Formula & Symmetry & System & Theory & Remark & Result & experiment \\
\hline
hexagonal WSSe & P-6m2, No. 187 & -3% biaxial (0001) strain at constant perpendicular cell length & LDA+SOC & - & reciprocal of the direction-averaged inverse hole effective mass 0.591 mₑ & - \\
Hf3ZrS4Se4 & P3m1 & - & PBE+D3(BJ) & - & reciprocal of the direction-averaged inverse hole effective mass 0.287 mₑ & - \\
MgCdGa4O8 & F-43m & +2% uniaxial strain along [110] & AM05 & doubtful & reciprocal of the direction-averaged inverse hole effective mass 0.989 mₑ & - \\
orthorhombic SnPbO$_2$ & Cmc2$_1$, No. 36 & at p = 1 GPa & rev-vdW-DF2 & - & reciprocal of the direction-averaged inverse hole effective mass 1.491 mₑ & - \\
monoclinic ordered Ge$_{0.75}$Si$_{0.25}$O$_2$ & C2/m, No. 12 & under uniaxial strain of -2.4% in the [001] direction, other dimensions fixed & r2SCAN & - & reciprocal of the direction-averaged inverse hole effective mass 1.288 mₑ; strain energy 6.566 meV per atom; σ (uniaxial, tension positive) -9.112 GPa & - \\
trigonal Zn$_3$S$_2$Se & P3m1, No. 156 & +1.2% isotropic strain within the (11-20) plane & GLLB-SC & - & reciprocal of the direction-averaged inverse hole effective mass 0.395 mₑ & - \\
FeAsS & P21/c & +2.25% shear strain between [100] and [010] & PBE & doubtful & reciprocal of the direction-averaged inverse hole effective mass 1.770 mₑ & - \\
Ga7AlP3As5 & Pm & - & PBE & - & reciprocal of the direction-averaged inverse hole effective mass 0.147 mₑ & - \\
monoclinic BaSrHfZrO$_6$ & P2/m, No. 10 & at p = 8 GPa & LDA & - & reciprocal of the direction-averaged inverse hole effective mass 1.191 mₑ & - \\
orthorhombic ordered Sn$_{0.25}$Si$_{0.75}$O$_2$ & Imm2, No. 44 & - & mBJ & - & reciprocal of the direction-averaged inverse hole effective mass 1.614 mₑ & - \\
monoclinic ordered Ge$_{0.1875}$Si$_{0.8125}$ & Cm, No. 8 & +0.8% isotropic strain within the (001) plane & PBE & - & reciprocal of the direction-averaged inverse hole effective mass 0.190 mₑ; strain energy 1.449 meV per atom; average of the two in-plane principal stresses (tension taken as positive) 1.376 GPa & - \\
cubic AlN & F-43m, No. 216 & +1% isotropic strain within the (111) plane & PW91 & - & reciprocal of the direction-averaged inverse hole effective mass 0.654 mₑ; strain energy 3.070 meV per atom; average of the two in-plane principal stresses (tension taken as positive) 4.664 GPa & - \\
cubic KF & Fm-3m, No. 225 & at p = 12 GPa & PBE & doubtful & reciprocal of the direction-averaged inverse hole effective mass 2.607 mₑ & - \\
HfTi3O8 & P2 & - & optB88-vdW & - & reciprocal of the direction-averaged inverse hole effective mass 2.047 mₑ & - \\
monoclinic ordered Ta$_{1.5}$Nb$_{0.5}$O$_5$ & Pm, No. 6 & +2.4% isotropic strain within the (001) plane & LDA & doubtful & reciprocal of the direction-averaged inverse hole effective mass 5.435 mₑ & - \\
trigonal ScGaAlN$_3$ & P3m1, No. 156 & - & LDA & - & reciprocal of the direction-averaged inverse hole effective mass 0.697 mₑ; isotropic shear modulus μ (Hill approximation) 152.8 GPa; polycrystalline Young's modulus (Hill) 379.9 GPa; c$_{11}$ 495.7 GPa; c$_{12}$ 141.0 GPa & - \\
triclinic Cd$_4$Si$_3$GeN$_8$ & P1, No. 1 & lattice parameters set to Zn$_4$Si$_3$GeN$_8$ values & PBEsol & - & reciprocal of the direction-averaged inverse hole effective mass 1.017 mₑ & - \\
cubic CsBr & Fm-3m, No. 225 & lattice parameters set to CsCl values & LAK & doubtful & reciprocal of the direction-averaged inverse hole effective mass 1.448 mₑ & - \\
trirutile ZnTa$_2$O$_6$ & - & - & PW91+U & - & reciprocal of the direction-averaged inverse hole effective mass 1.882 mₑ & - \\
trigonal ScBN$_2$ & P3m1, No. 156 & - & LAK & - & reciprocal of the direction-averaged inverse hole effective mass 1.050 mₑ & - \\
monoclinic ordered Ga$_{0.5}$Al$_{1.5}$Se$_3$ & Cm, No. 8 & - & PBEsol & - & reciprocal of the direction-averaged inverse hole effective mass 0.873 mₑ & - \\
tetragonal LiAgClBr & P4/mmm, No. 123 & - & PBEsol & - & reciprocal of the direction-averaged inverse hole effective mass 0.502 mₑ; isotropic shear modulus μ (Hill approximation) 13.36 GPa; polycrystalline Young's modulus (Hill) 36.34 GPa; c$_{11}$ 58.21 GPa; c$_{12}$ 35.06 GPa & - \\
trigonal Ga$_2$AlP$_3$ & P3m1, No. 156 & - & r2SCAN & - & reciprocal of the direction-averaged inverse hole effective mass 0.326 mₑ & - \\
Se & P3121 & - & r2SCAN+D3(BJ) & doubtful: it relaxed to a cell whose proportions differ from the given one's by over 8% & reciprocal of the direction-averaged inverse hole effective mass 0.376 mₑ & hole mass = 1.4 m_e (trigonal, density-of-states) \\
trigonal In$_2$AlN$_3$ & P3m1, No. 156 & +2% biaxial (0001) strain at constant perpendicular cell length & AM05 & - & reciprocal of the direction-averaged inverse hole effective mass 0.184 mₑ & - \\
rhombohedral Pb$_3$Ge$_3$WO$_{12}$ & R3, No. 146 & +2% isotropic strain within the (0001) plane & PBEsol & doubtful & reciprocal of the direction-averaged inverse hole effective mass 3.807 mₑ & - \\
monoclinic InGa$_2$AlAs$_4$ & Cm, No. 8 & uniaxial strain ∥ [001]: +1.5% & TASK & - & reciprocal of the direction-averaged inverse hole effective mass 0.191 mₑ & - \\
orthorhombic YScAlN$_3$ & Imm2, No. 44 & uniaxial strain ∥ [001]: +1.2% & LDA & - & reciprocal of the direction-averaged inverse hole effective mass 0.391 mₑ; strain energy 1.863 meV per atom; σ (uniaxial, tension positive) 4.498 GPa & - \\
orthorhombic Sc$_2$AlN$_3$ & Immm, No. 71 & -1.5% isotropic strain within the (001) plane & r2SCAN+rVV10 & - & reciprocal of the direction-averaged inverse hole effective mass 0.399 mₑ; strain energy 8.081 meV per atom; average of the two in-plane principal stresses (tension taken as positive) -8.276 GPa & - \\
monoclinic ordered Ga$_{0.5}$Al$_{1.5}$O$_3$ & Cm, No. 8 & uniaxial strain ∥ [001]: +0.8% & PBE & - & reciprocal of the direction-averaged inverse hole effective mass 3.374 mₑ & - \\
orthorhombic CaTiO$_3$ & Amm2, No. 38 & - & PBE & - & reciprocal of the direction-averaged inverse hole effective mass 1.320 mₑ & - \\
rhombohedral InBN$_2$ & R3m, No. 160 & - & mBJ & - & reciprocal of the direction-averaged inverse hole effective mass 0.501 mₑ & - \\